DFT results

Crystal  Case  Theory  Result
Co-doped monoclinic Hf₀.₅Zr₀.₅O₂ (P21/c) with Co on 3.12% of cation sites and charge-compensating vacancies on 1.56% of O sites  zero pressure, one Zr₁₆Hf₁₅CoO₆₃ SQS  r²SCAN+rVV10  Co effective coordination number 5.6; mean bond length at Co sites 2.120 Å; Hf effective coordination number 6.7; mean bond length at Hf sites 2.124 Å; Zr effective coordination number 6.6; mean bond length at Zr sites 2.136 Å
polar orthorhombic (Pca21) Hf0.5Zr0.5O2 with Co on 6.25% of the cation sites and compensating vacancies on 3.12% of the O sites  stress-free, one quasi-random Hf15Zr15Co2O62 cell  r²SCAN+rVV10  Co effective coordination number 5.0; mean bond length at Co sites 2.072 Å; Hf effective coordination number 6.6; mean bond length at Hf sites 2.123 Å; Zr effective coordination number 6.6; mean bond length at Zr sites 2.141 Å
non-polar orthorhombic (Pbcn) HfO2 with Co on 3.12% of the cation sites and compensating vacancies on 1.56% of the O sites  stress-free, one quasi-random Hf31CoO63 cell  r²SCAN+rVV10  Co effective coordination number 4.9; mean bond length at Co sites 2.041 Å; Hf effective coordination number 5.8; mean bond length at Hf sites 2.077 Å; O effective coordination number 2.9; mean bond length at O sites 2.077 Å
antipolar orthorhombic (Pbca) Hf0.5Zr0.5O2 with Co on 9.38% of the cation sites and compensating vacancies on 4.69% of the O sites  stress-free, one quasi-random Zr15Hf14Co3O61 cell  r²SCAN+rVV10  Co effective coordination number 5.6; mean bond length at Co sites 2.124 Å; Hf effective coordination number 6.5; mean bond length at Hf sites 2.119 Å; Zr effective coordination number 6.6; mean bond length at Zr sites 2.138 Å